Simulation summary

RPBE gives TiSi2 (Strukturbericht C54), (113) twin boundary, Mo on Si site (boundary solute density of one atom per 0.72 nm², a, b and c assigned from shortest to longest axis) (remark: not checked against measurements; the fracture surfaces are metastable; may depend strongly on the coverage) a Rice-Wang change in the work of separation per solute atom (negative if embrittling) (solute at its most stable site on either fracture surface) of 0.65 eV. ωB97X-D3(BJ) gives the homogeneous gas-phase protolytic reaction between RhH2F4 and H2 producing RhH3F3 and HF (remark: a species has a lower, rearranged form) a Rh-H distance (new bond in the first product) of 1.56 Å, a Rh-H Mayer bond order (new bond in the first product) of 0.78 and a Hirshfeld charge on the Rh in the first product of 0.69 e. DD-PBE0 on HSE06 geometries gives Hf-site Y complexed with O-site F in HZO in Pc (polar orthorhombic phase, Hf and Zr in alternate (001) planes, charge +1, spin 1/2, on the O site with 2 Hf and 1 Zr at a mean 2.11 Å, about C1 symmetry, nucleus: Zr with 7 O at 2.05 to 2.24 Å, 2.17 Å from the atom with the most spin) (remark: a lower, rearranged state exists; the isotropic part is numerically unsure by about 3 MHz; the isotropic part lacks core polarization) an isotropic ⁹¹Zr hyperfine coupling a of 11.3 MHz. r2SCAN+rVV10//rev-vdW-DF2 predicts that the reaction Ru(CH3)Cp(CO)2* → Ru(CH3)Cp(CO)* + CO* on Ru(0001) precovered with 7.5 NH per nm² (slab cell with a surface area of 1.59 nm²) (remark: the same calculation in rev-vdW-DF2 missed its lab check on clean surfaces' barriers; the layer has a lower arrangement that the search missed) has an activation barrier from the adsorbed reactant of 0.23 eV, an energy of the transition state relative to the gas-phase reactant of -2.54 eV and an energy of the transition state less that on the clean surface, both relative to the gas of 0.58 eV. HISS gives missing oxygen atom in amorphous In-Ga-Zn oxide with In, Ga and Zn in the atomic ratio 2:1:2 (remark: a learned potential made the glass; not checked against measurements) a standard deviation over samples of the long-range migration barrier from the deepest site (charge +2) of 0.14 eV. r2SCAN+rVV10 predicts that the reaction O-H* + Zr(NMe2)4 → O-Zr(NMe2)3* + HNMe2 (first ligand exchange) on a-SiO2 (4.1 OH/nm²) (A_cell = 1.45 nm²) (remark: one patch of a glass that a learned potential made; other bonds change too; the saddle covers only a later part of the step) has a theoretical gap of the thin slab with its surface states (at the transition state) of 3.07 eV. RPBE//r2SCAN+rVV10 gives the etch step (*Si)SiBr3 + HBr(g) → *SiH + SiBr4(g) (HBr breaking the last Si-Si back bond; once the site has reacted with 2 HBr) on Si(111) with a monolayer of H (one on each outermost Si atom) (A_cell = 1.15 nm²) (remark: not checked against measurements) an adsorption energy before reaction (negative if bound) of 0.03 eV. optB86b-vdW on r2SCAN geometries predicts that Si migration by the vacancy mechanism in Hf in P63/mmc (on Hf's site, paired with a vacancy of Hf) (remark: the same calculation in r2SCAN missed its lab check on differences between solutes) has an activation energy of diffusion with equilibrium vacancies of 3.22 eV and an activation energy of diffusion at a fixed vacancy concentration of 0.90 eV. r2SCAN ΔSCF on HSE06+D3(BJ) geometries gives an S atom (bonded to 3 W at 2.38 to 2.39 Å; 3.0 Å from the defect's centre; 1.6 Å into the monolayer WS2 from the interface) at an O dangling bond (backed by two Hf) with Cl in place of the O (charge 0; 1.0 Å into the amorphous HfO2 from the interface) in a stack of amorphous HfO2 on monolayer WS2 (remark: atoms' shifts narrowly missed their lab check; one small model of the interface) a core-level S 2p binding-energy shift (relative to the same atom without the defect) of -0.12 eV. r2SCAN gives B on Ta's site in amorphous TaC (mean over sites) (remark: not checked against measurements; a learned potential made the glass; sites were chosen for an easy hop of the host's atom) a barrier to hop into a neighbouring Ta vacancy of 0.98 eV. r2SCAN gives an interstitial nickel impurity in amorphous hydrogenated carbon (a-C:H, 36% H) (for q = 0, averaged over cells with only the lowest-energy site of each counted) (remark: the glass is a bond-switching model) a Bader charge of Ni of 0.48 e and a net spin moment of 0.0 μB. r2SCAN-D4/SMD//B3LYP-D4 gives the cleavage of the Ti–O bond by aqueous HF2⁻ in the Ti(OH)3-OTi(OH)3 cluster model of TiO2 (explicit solvation by 6 further H2O, 1 mol dm⁻³ etchant, mechanism in which the metal first coordinates the new ligand) (remark: this method missed its lab check; includes the metal's uptake of water; the metal may hold too few waters; forms with a further bridge, which can be much lower, were left out) a Gibbs energy of the reactant complex relative to the separated reactants (25 °C) of -12.0 kJ/mol, a Gibbs energy of the first transition state relative to the separated reactants (Ti-F forms, 25 °C) of -12.7 kJ/mol, a Gibbs energy of the first intermediate relative to the separated reactants (with the bond whole and a new group other than water on the metal, 25 °C) of -35.6 kJ/mol, a Gibbs energy of the second transition state relative to the separated reactants (Ti-F forms, 25 °C) of -20.5 kJ/mol, a Gibbs energy of the second intermediate relative to the separated reactants (with the bond whole and a new group other than water on the metal, 25 °C) of -56.1 kJ/mol and a Gibbs energy of the third transition state relative to the separated reactants (Ti-O breaks, 25 °C) of -18.7 kJ/mol. harmonic transition-state theory on rev-vdW-DF2 predicts that bond scission in Mo(C6H6)(CO)3* to give Mo(C6H6)(CO)2* and CO* on Mo(110) with a pre-existing C6H6 adlayer of density 1.7 nm⁻² (slab cell with a surface area of 1.75 nm²) (remark: this method missed its lab check on clean surfaces' barriers; the barrier may be too high, as the path starts above the reactants' lowest state; may be too fast, as any rise to the separated fragments isn't counted) has a log10 of the forward rate constant in s⁻¹ (200 °C) of 5.5, a log10 of the forward rate constant in s⁻¹ (300 °C) of 6.8, a log10 of the forward rate constant in s⁻¹ (400 °C) of 7.7 and a log10 of the reaction probability per collision from the gas (300 °C, if the layer doesn't block it) of 0.0. r2SCAN predicts that an O atom (bonded to 3 In and 1 Zn; 3.58 Å from the defect) at an O vacancy with one H 4.0 Å away (charge -1; as H on metal; the missing O was bonded to 2 In and 2 Zn; the metals nearest to the vacant site are Ga at 1.6 Å, In at 1.6 Å, Zn at 2.1 Å, Ga at 3.2 Å and Zn at 3.4 Å) in amorphous oxide with a metal composition of In:Ga:Zn = 3:1:1 (remark: such values missed their lab check; a learned potential made the glass; it may ionize in a larger cell; metals trap two of the electrons, and in HSE06 such forms are almost never as stable as charge +1) has a quadrupole coupling C_Q of ¹⁷O of 2.10 MHz and a field-gradient asymmetry η of 0.10. DD-r2SCAN gives S on O's site next to Y on Hf's site in monoclinic HfO2 in P21/c (in its lowest form at each charge) (remark: not checked against measurements) a relaxation volume (charge +3, Fermi level at the valence band top) of 17.7 Å³, a relaxation volume (charge +3, Fermi level at the conduction band bottom) of 21.5 Å³, a slope of the formation energy with tensile biaxial strain in the (001) plane (charge +3, Fermi level at the valence band top) of -315 meV/% and a slope of the formation energy with tensile strain under uniaxial stress along [100] (charge +3, Fermi level at the valence band top) of -154 meV/%. rev-vdW-DF2//r2SCAN+rVV10 predicts that the reaction Br* + H* → HBr(g) (recombinative desorption) at the two atoms of one dimer (Ge-Br and Sn-H) on Ge(001)-(2×1):Cl surface, apart from the reacting sites (in-plane supercell area 2.56 nm²) (remark: not checked against measurements) has a reaction energy (to the separated products) of 1.26 eV, a reaction energy (to the adsorbed products, before desorption) of 0.73 eV and a desorption energy of the gaseous product of 0.53 eV. r2SCAN on HSE06 geometries predicts that vanadium (V, which isn't a vacancy) on Ga's site in β-Ga2O3 in C2/m (charge 0, spin 1, on the Ga site with 6 O at a mean 2.00 Å, about Cs symmetry, nucleus: O with 2 Ga at 1.84 Å and 1 V at 1.95 Å, 1.95 Å from the atom with the most spin) (remark: in a test radical the isotropic part was over 25% off the all-electron value) has an isotropic ¹⁷O hyperfine coupling a of 2.39 MHz and an axial ¹⁷O hyperfine coupling b (A∥ = a + 2b) of 1.74 MHz. HSE06//r2SCAN+rVV10 predicts that initially bare rutile SnO2(110), after adsorbing 0.8 HBr per nm² (1.29 nm² cell) (remark: sensitive to the slab's thickness) has a highest occupied level of the slab's upper half (relative to vacuum) of -8.43 eV and a lowest unoccupied level of the slab's upper half (relative to vacuum) of -6.15 eV. transition-state theory on rev-vdW-DF2//r2SCAN+rVV10 predicts that the ligand transfer F* + Zn(CH3)2 → CH3* + ZnF(CH3), which hands CH3 to a top Zr atom (originally bonded to 6 F) on β-ZrF4(-111) surface (1.80 nm² slab cell) (remark: r2SCAN+rVV10 missed its lab check on barriers; the products lie above the transition state) has a log10 of the rate of crossing the barrier in s⁻¹ (from the gas at 1 Torr, per free site, 150 °C) of -5.1, a log10 of the rate of crossing the barrier in s⁻¹ (from the gas at 1 Torr, per free site, 250 °C) of -3.9, a log10 of the rate of crossing the barrier in s⁻¹ (from the gas at 1 Torr, per free site, 350 °C) of -3.0, a log10 of the rate constant of crossing the barrier in s⁻¹ (from the adsorbed state, 150 °C) of 1.6, a log10 of the rate constant of crossing the barrier in s⁻¹ (from the adsorbed state, 250 °C) of 3.5 and a log10 of the rate constant of crossing the barrier in s⁻¹ (from the adsorbed state, 350 °C) of 4.8. HSE06 predicts that Ge-site Pd in rutile germanium dioxide (charge -1, spin 1/2, about C2h symmetry, nucleus: Pd with 6 O at 1.97 to 2.08 Å, part of the defect and with the most spin) has a net spin on the atom (in its Voronoi cell) of 0.664 electrons, a net p spin on the atom (in its PAW sphere) of -0.003 electrons and a net d spin on the atom (in its PAW sphere) of 0.670 electrons. optB86b-vdW gives a bilayer of GaSe-type GaInS2 (S-Ga-In-S from the bottom) on HfSe2 in AbC AbbA stacking (stacking listed bottom to top, anions in uppercase, layers strained to a common in-plane lattice constant) (remark: not checked against measurements; sensitive to the choice of valence shells) an interlayer spacing between the facing atomic planes of 3.008 Å. r2SCAN + T-matrix and Boltzmann transport predicts that the Na interstitial in magnesium oxide in Fm-3m (defects of charge +1 at 1 × 10²⁰ cm⁻³, no scattering by free electrons or holes) (remark: this method missed its lab check on dopants that give free carriers; the defect's scattering is probably a little low) has a mean phonon-defect scattering rate (2 THz) of 1300 ns⁻¹, a mean phonon-defect scattering rate (3 THz) of 500 ns⁻¹, a mean phonon-defect scattering rate (4 THz) of 510 ns⁻¹, a mean phonon-defect scattering rate (6 THz) of 330 ns⁻¹, a mean phonon-defect scattering rate (8 THz) of 180 ns⁻¹ and a mean phonon-defect scattering rate (12 THz) of 290 ns⁻¹. ωB97X-D3(BJ) predicts that gaseous Ge(hmds)2⁺ (doublet, cation of: bis(bis(trimethylsilyl)amido)germanium) has a Hirshfeld charge on the Ge atom of 0.59 e, a Hirshfeld charge on each bis(trimethylsilyl)amido ligand of 0.20 e, a Hirshfeld spin population on the Ge atom of 0.50 and a Hirshfeld spin population on each bis(trimethylsilyl)amido ligand of 0.24. r2SCAN on r2SCAN+rVV10 geometries gives an O atom (bonded to Ru, and to Pt of the surface; one of 3 alike) of intact adsorbed RuO4 on bare Pt(111) (coverage 0.94 per nm²) a Bader charge of O (ground state) of -0.70 e, a Bader charge of O (with the core hole, counting its charge) of -0.56 e and an adsorbate's gain of Bader electrons with the core hole (which overstates the charge transfer) of 0.88. r2SCAN molecular dynamics predicts that the recoil ejection of O from the surface of rearranged form of fluorinated wurtzite ZnO(10-10), with F (kick along the outward normal to the O atom, which has 4 O-Zn bonds to the surface and lies 1.75 Å below the highest atom, 1.34 nm² cell at 0 K) (remark: not checked against measurements) has an outward kinetic energy left to the O once it has escaped (estimated after a recoil of 7.915 eV) of 0.21 eV and an outward kinetic energy left to the O once it has escaped (estimated after a recoil of 10.13 eV) of 2.67 eV. HSE06-D3(BJ)//r2SCAN+rVV10 predicts that a neutral Bi atom on Si's site in clean Si(001)-(2×1) modelled with a four-dimer supercell (in-plane supercell area 1.18 nm²) (remark: r2SCAN+rVV10 missed its lab check) has a segregation energy from the ninth atomic layer to the top atomic layer (negative if favourable) of -2.12 eV, a segregation energy from the ninth atomic layer to the second atomic layer (negative if favourable) of -0.68 eV, a segregation energy from the ninth atomic layer to the third atomic layer (between the dimer rows) (negative if favourable) of -0.59 eV, a segregation energy from the ninth atomic layer to the fourth atomic layer (between the dimer rows) (negative if favourable) of -0.54 eV and a segregation energy from the ninth atomic layer to the sixth atomic layer (negative if favourable) of -0.24 eV. PBEsol ΔSCF on r2SCAN+rVV10 geometries gives a C atom (bonded to 2 H and 2 C) of intact adsorbed (3-aminopropyl)triethoxysilane on bare Cu(111) surface (adsorbed at a surface density of 0.67 × 10¹⁴ per cm²) (remark: its lab check passed, but had no case like this) a core-level C 1s binding energy (from the Fermi level, calibrated to one measured line) of 284.86 eV. LAK on r2SCAN geometries gives ZnSe (F-43m) with a substitutional aluminum concentration of 1.4×10²¹ cm⁻³ (6.25% of the zinc sublattice) (neutral dopants in a periodic supercell, undoped r2SCAN lattice parameters, without SOC) (remark: the same calculation in HSE06 missed its lab check; the sampled k-points may miss some valleys) a rise of the absorption edge (undoped host with as many electrons in jellium) of 1.370 eV, an optical effective mass (undoped host with as many electrons in jellium) of 0.412 m_e and a unscreened plasma energy (undoped host with as many electrons in jellium) of 2.14 eV. BEEF-vdW on rev-vdW-DF2 geometries gives an ordered monolayer of the phosphonic acid C6H7O3P (R-PO(OH)2 → RPO3H* + ½ H2, R = phenyl) on bare RuAl(110) (3.99 molecules per nm², 2 per cell) (remark: not checked against measurements; r2SCAN+rVV10's magnetism here may be an artefact) a reaction energy per molecule (from the uncoated surface and the gas, negative if favourable) of -1.84 eV and a work function of the uncoated surface of 4.91 eV. binary-encounter-Bethe (BEB) theory on G0W0 levels//ωB97X-D3(BJ) predicts that gaseous Sb(SH)2 (name: bis(sulfanyl)antimony) (remark: not checked against measurements) has a total electron-impact ionization cross section at 50 eV of 14.0 Å², a total electron-impact ionization cross section at 70 eV of 13.7 Å², a total electron-impact ionization cross section at 100 eV of 12.6 Å², a total electron-impact ionization cross section at 200 eV of 9.09 Å², a total electron-impact ionization cross section at 500 eV of 4.97 Å² and a total electron-impact ionization cross section at 1000 eV of 2.92 Å². r2SCAN+rVV10 on r2SCAN geometries predicts that an added Sb atom in a-AlN (for q = 0, averaged over cells with only the lowest-energy site of each counted) (remark: not checked against measurements; a learned potential made the glass; charge or spin leaves the guest in some cells; the glass settled further in some cells) has a solution energy (against bulk Sb) of 3.03 eV and a solution energy (against a free Sb atom) of 0.24 eV. PW6B95-D3(BJ)//ωB97X-D3(BJ) gives the homogeneous gas-phase protolytic reaction between Al(CH3)3 and CH3SH producing Al(CH3S)(CH3)2 and CH4 a reaction enthalpy at 298 K of -117.2 kJ/mol.